Sb₄As₂TeSe₃ (Cm) by vdW-DF2 (remark: doubtful: it includes the strain energy of another functional's geometry) => energy of mixing from Sb2AsTe2 and Sb2AsSe2 in the C2/m structure 8.914 meV/atom